Computed values

GGA-PBEsol gives a neutral Cs interstitial in CsVN2 (space group Fd-3m) (32-atom cell, from the pure elements) a formation energy of 5.01 eV.

r²SCAN gives the point defect In<sub>Si</sub> in tetragonal Hf2 O8 Si1 Ti1 (space group I-4m2) (on 1 of 4 sublattice sites) a net spin moment of the cell of 1 μB and a largest spin moment on one atom of 0.107 μB.

r²SCAN gives the (11-20) surface of FeCo6Pd (space group P3m1) (3.8 Å film) a density of states within about 0.2 eV of the Fermi level of 0.727 states/eV per atom, a spin polarisation near the Fermi level of -69.73 % and a largest spin moment on one atom of 3.183 μB.

HSE06 predicts that Sc5SbTe4 (space group I4/m) has a computed band gap of 0.00 eV.

vdW-DF2 predicts that a (010)-oriented orthorhombic lanthanum tin germanide La<sub>5</sub>Sn<sub>2</sub>Ge surface (space group Pbam) (19.0 Å thick film) has a work function of 2.32 eV.

GGA-PBEsol predicts that rhombohedral potassium indium fluoride K<sub>3</sub>InF<sub>4</sub> (space group R3m) has a volume of 19.5 Å³ per atom.

r²SCAN gives the (100) surface of monoclinic Fe<sub>4</sub>Pt<sub>2</sub>Pd<sub>3</sub> intermetallic (space group C2/m) (4.0 Å thick film) a work function of 4.56 eV.

HSE06 predicts that BaPtP2 (space group P2/m) has a density of states within about 0.4 eV of the Fermi level of 0.067 states/eV per atom.